First-principles data

formula; space group; system; theory; remark; result
Cu2CoI4; Fmm2; +2.25% biaxial strain in the (001) plane, other dimensions held; PBEsol+DMFT; -; "largest lasting moment of a d shell in the paramagnet 2.908 μB; largest instantaneous moment of a d shell 2.929 μB"
Ni₉AuSi₂ (nickel gold silicide); P4/mmm; -; PBEsol+DMFT; -; "largest lasting moment of a d shell in the paramagnet 0.226 μB; largest instantaneous moment of a d shell 1.018 μB; mass enhancement of the quasiparticles 1.668"
MnCoGe (manganese cobalt germanide); P6₃/mmc; -2.25% strain applied along the [112̄0] axis; PBEsol+DMFT; -; "largest lasting moment of a d shell in the paramagnet 2.714 μB; largest instantaneous moment of a d shell 3.067 μB"
intermetallic Pd₈CuAg; P4/m; -; PBEsol+DMFT; -; "largest lasting moment of a d shell in the paramagnet 0.118 μB; largest instantaneous moment of a d shell 0.688 μB; mass enhancement of the quasiparticles 1.203"
Na2VS2F; C2/m; +3.38% shear strain between [010] and [100]; PBEsol+DMFT; -; "largest lasting moment of a d shell in the paramagnet 1.701 μB; largest instantaneous moment of a d shell 2.294 μB; mass enhancement of the quasiparticles 3.170"
FePt₂B (iron platinum boride); Pnma; -; PBEsol+DMFT; -; "largest lasting moment of a d shell in the paramagnet 2.346 μB; largest instantaneous moment of a d shell 2.627 μB"
intermetallic Al₄MnPd₅; P4/mmm; -; PBEsol+DMFT; not the ground state; "largest lasting moment of a d shell in the paramagnet 3.892 μB; largest instantaneous moment of a d shell 3.966 μB"
Mn₂FeCoC₄ (manganese iron cobalt carbide); I4̄; -1.2% strain applied along the [001] axis; PBEsol+DMFT; -; "largest lasting moment of a d shell in the paramagnet 0.630 μB; largest instantaneous moment of a d shell 1.941 μB; mass enhancement of the quasiparticles 1.800"